| formula | symmetry | system | theory | remark | work function Φ [eV] |
|---|---|---|---|---|---|
| TaVSi | Pnma | (001) slab, 11.8 Å film | DFT-PBEsol | - | 4.5 |
| NiCuZnAl | F-43m | (110) slab, 8.2 Å film | DFT-PBEsol | - | 4.8 |
| Ti3AsSe3 | P63/m | (10-10) surface, 8.5 Å film | rMS-RPBEl | - | 4.2 |
| Ca2BiAs | P4/mmm | (110) surface, 5.0 Å film | HSEsol | - | 3.8 |
| PtAgCu2 | P4/mmm | (110) slab, 7.9 Å film | DFT (r2SCAN) | doubtful | 4.8 |
| VW8Mo4 | R-3m | (10-11) slab, 11.4 Å film | GAM | - | 4.0 |
| Co4PtNi8 | C2/m | (100) slab, 11.7 Å film | hybrid DFT (HSE06) | - | 4.1 |
| Ba5Sr2 | - | (11-20) slab, about 10 Å thick ({110} on the underlying cubic axes), with Ca for the outermost Ba | DFT-PBEsol | - | 2.6 |
| ScTe3 | Cmcm | nanosheet, 1 layer | DFT (r2SCAN) | - | 4.7 |
| LaNi2Ga | P63/mmc | (10-10) surface, 14.4 Å film | DFT-PBEsol | - | 3.4 |
| SrPd4Si4 | - | (100) slab, about 8 Å thick (on the ordered crystal's own axes), with Cu for the outermost Pd | HSE12s+SOC | - | 4.2 |
| Sc3GeS2 | P-3m1 | (11-20) slab, 3.7 Å film | DFT (LDA) | - | 3.8 |